Computed values

monoclinic ordered LuAl$_{0.25}$Ga$_{0.75}$C [Cm] was studied in PET-MAD-S 1.6 (machine-learned potential), where its ΔH$_f$ equals -0.5 eV per atom.

Zr10Ga6C [P-31m] was studied in LDA (remark: doubtful: it includes the strain energy of another functional's geometry), where its ΔH$_f$ equals -0.6 eV per atom.

monoclinic Ag1 F4 Pd1 [C2/m] was studied in PBEsol, where its ΔH$_f$ equals -1.1 eV per atom.

Within PET-OMAD-S (machine-learned potential), hexagonal lead telluride (PbTe) [P6$_3$/mmc] is found to have a ΔH$_f$ of -0.3 eV per atom. Experimentally, PbTe (altaite, Fm-3m) has a formation enthalpy of -68.6 kJ/mol (298.15 K).

Within TM, BaSrNiSbO6 [F-43m] is found to have a ΔH$_f$ of -2.1 eV per atom.

rhombohedral ordered NiSi$_{0.125}$Ge$_{0.875}$ [R3] was studied in OFR2 (remark: doubtful: it includes the strain energy of another functional's geometry), where its ΔH$_f$ equals -0.1 eV per atom.

Within PBEsol+D3(BJ), monoclinic Bi3 S3 Se1 [P2$_1$/m] (remark: doubtful: it includes the strain energy of another functional's geometry) is found to have a ΔH$_f$ of -0.4 eV per atom.

Within HSE06, trigonal thallium nitrite (TlNO$_2$) [P3$_1$21] is found to have a ΔH$_f$ of -0.3 eV per atom. Measurements on TlNO2 (cubic, Pm-3m) find a formation enthalpy of -142 kJ/mol (298 K).

Within HSE06, Mg3Pd [P63/mmc] (remark: doubtful: it includes the strain energy of another functional's geometry) is found to have a ΔH$_f$ of -0.5 eV per atom.

Within r2SCAN+rVV10, an isolated sheet of monoclinic Mo1 Se3 Ta1 Te1 [Cm] (1-layer) is found to have a ΔH$_f$ of -0.7 eV per atom.

Within PBEsol, monoclinic Co2 La3 Ni4 [C2/m] is found to have a ΔH$_f$ of -0.2 eV per atom.

Within optPBE-vdW, VPt4Pd2 [C2/m] (remark: doubtful: it includes the strain energy of another functional's geometry) is found to have a ΔH$_f$ of -0.2 eV per atom.

Within r²SCAN, trigonal As2 Ba1 La1 Ni2 [P$\bar{3}$m1] is found to have a ΔH$_f$ of -1.0 eV per atom.

Within r²SCAN, trigonal Ga1 H1 P1 Rb1 [P3m1] is found to have a ΔH$_f$ of -0.5 eV per atom.

Within PBEsol, Zn3SiGe2C3S3 [P31m] is found to have a ΔH$_f$ of -0.1 eV per atom.

monoclinic ordered Al$_{0.5}$In$_{0.5}$Se [Cm] was studied in rev-vdW-DF2, where its ΔH$_f$ equals -0.6 eV per atom.